Simulation summary

Q: What does r²SCAN+rVV10 on r²SCAN geometries give for one impact of a neutral 6.8 eV Xe atom on clean Pt(111) (target at 0 K, bombarded at 30° to the normal, line of incidence 1.76 and 1.02 Å from two Pt atoms in the top surface plane, when the incident particle experiences the largest force) (remark: not checked against measurements; one trajectory, not a mean)?
A: The potential energy relative to the slab at rest and the projectile at infinity is 2.22 eV.

Task: estimate the LDA result for anatase TiO2 ((100) film at +3% biaxial strain, space group Imma, the ideal anatase cell's axes) (remark: the same calculation in PBEsol on the r2SCAN+rVV10 structure missed its lab check).
Answer: electronic dielectric constant along a 7.13, clamped-ion permittivity along the b axis 6.52 and high-frequency dielectric constant along c 6.23

Task: estimate the ωB97M(2) with measured sublimation enthalpies and rev-vdW-DF2's formation energy of the solid result for the reaction RuF5(g) + 7 [Al(CH3)2Cl]2(g) → RuAl2(s) + 5 Al(CH3)2F(g) + 7 Al(CH3)Cl2(g) + 11 CH3(g) (remark: the same calculation in ωB97M-V missed its lab check).
Answer: ΔH_298K for the reaction 14.95 eV

Q: What does ωB97M-V without VV10//ωB97X-D3(BJ) give for gaseous ZnEt(nPr) (name: ethyl(propyl)zinc)?
A: The electric dipole moment is 0.27 D.

Q: What does DD-r²SCAN give for the oxygen vacancy (V_O) in cubic scandium oxide (space group Ia-3) (lowest-energy configuration for each charge state) (remark: the supercell may bias an open shell's anisotropy; not checked against measurements)?
A: The biaxial strain coefficient of the defect formation energy ((001) plane, tensile positive), lowest value over all orientations, charge state +1, Fermi energy at the valence-band edge is -10 meV/%, the biaxial strain coefficient of the defect formation energy ((001) plane, tensile positive), highest value over all orientations, charge state +1, Fermi energy at the valence-band edge is -6 meV/%, the strain derivative of the defect formation energy for uniaxial stress along [110] (tensile strain positive), charge state +1, EF at the VBM, minimum over defect orientations is -21 meV/% and the maximum strain derivative of the defect formation energy over orientations, uniaxial tension along [110], charge state +1, Fermi level at the VBM is 13 meV/%.

Task: estimate the ωB97X-D3(BJ) result for gaseous SiMe (name: methylsilicon).
Answer: distance between the silicon and carbon atoms 1.890 Å

Q: What does rev-vdW-DF2 on r²SCAN+rVV10 geometries give for lone Sc atom on a substrate-free pristine 1T-PtSe2 single layer (remark: the same calculation in r2SCAN+rVV10 missed its lab check; may not be converged)?
A: The saddle-point energy for permeation relative to the free atom is -4.03 eV.

Task: estimate the ωB97M-V without VV10//ωB97X-D3(BJ) result for gaseous ZrBr2 (name: zirconium dibromide).
Answer: electric dipole moment 1.68 D

Q: What does ωB97M-V/SMD//B3LYP-D4 with 12 explicit outer waters and a learned potential's vibrations give for the aqueous conversion of [In(C5HF6O2)(H2O)4]²⁺ (octahedral, singlet, ligand bound by 2 carbonyl O) to [In(C5HF6O2)(H2O)5]²⁺ (pentagonal bipyramidal, singlet, ligand bound by 2 carbonyl O) (balanced by liquid water; ligand, in any protonation state: hexafluoroacetylacetonate) (remark: not checked against measurements; unsure by about 10 kJ/mol)?
A: The standard Gibbs free energy change at 25 °C is 31.0 kJ/mol.

Q: What does DD-PBE0 on HSE06 geometries give for the boron vacancy (V_B) in boron nitride (BN) (space group F-43m) (charge -1, spin 1, about Cs symmetry, nucleus: B with 4 N at 1.49 to 1.58 Å, 3.06 Å from the atom with the most spin)?
A: The a_iso(¹¹B) is -6.03 MHz, the ¹¹B anisotropic hyperfine constant b (A∥ = a + 2b) is 0.83 MHz, the ¹¹B nuclear quadrupole coupling eQV_zz/h is -0.86 MHz and the atomic spin population (Voronoi partitioning) is -0.006 electrons.

Task: estimate the RPBE result for a regular Hf-O bond near the interface of HfO2/nitrided SiO2 on Si(001) (1.1 Å into the amorphous SiO2 from interface 2, the first interface of SiO2 with HfO2, total charge 0, reaction: Hf-O + H2O → Hf-OH + H-O) (remark: one path at one site in one model; the end is hardly a minimum; no saddle lies above both ends; not checked against measurements).
Answer: reverse activation energy 0.00 eV

Q: What does RPBE on rescaled r²SCAN geometries give for a freestanding 1.7 nm thick membrane with (100) surface orientation, made of copper dialuminide (CuAl2) (space group I4/mcm) (17-layer slab, Al-terminated on both sides, outermost Al–Al interlayer spacing 1.09 Å before relaxation, transport along [001] at 300 K) (remark: not checked against measurements)?
A: The ballistic conductance per unit width at E − EF = -0.2 eV is 17.9 G₀/nm, the ballistic conductance per unit width at E − EF = -0.1 eV is 18.7 G₀/nm, the ballistic conductance per unit width at E − EF = +0.1 eV is 20.5 G₀/nm and the ballistic conductance per unit width at E − EF = +0.2 eV is 20.3 G₀/nm.